DFT results

Compound, System, Functional, Remark, Reaction barrier from the adsorbed state [eV]
amorphous HfO2 with 6.7 OH per nm², "reaction O-H* + Hf(OiPr)4 → O-Hf(OiPr)3* + iPrOH (Hf(OiPr)4 = tetraisopropoxohafnium) at a full inhibitor layer of aniline (bound by aniline + OH* → C6H6N* + H2O; 4.2 per nm²), less one molecule per cell,, 1.19 nm² cell", ωB97M-V//r²SCAN+rVV10, "not checked against measurements; crowded by its periodic images; from a constrained structure, not a true saddle; one patch of a glass that a learned potential made; the true top may be higher", 1.12